Simulation summary

hydroxylated (111) surface of bixbyite-type In2O3, bearing 3.4 bridging OH groups per square nanometre, reaction O-H* + Sn(tBu)(NMe2)3 → O-Sn(tBu)(NMe2)2* + HNMe2 (first ligand exchange), 1.78 nm² surface cell / r2SCAN+rVV10 (remark: this method missed its lab check on barriers; the path ends above the lowest product, and the step's own rise may be far lower) / overall energy barrier including desorption (largest rise from any state to a later one) 0.84 eV
O out-diffusion at the Si-terminated C49-TiSi2(021) surface, axes a < c < b, the most weakly bound atom of an adsorbed layer of 4.9 O atoms/nm² (4 per cell), with the others left on the surface, from its most stable site 2.37 to 4.73 Å deep to that up to 2.37 Å deep / rev-vdW-DF2 (remark: not checked against measurements; the real surface would probably be partly covered by its own adatoms) / overall classical barrier height (ZPE excluded) 0.63 eV / ΔZPE‡ -0.03 eV / ν0(300 °C) 8e+12 s⁻¹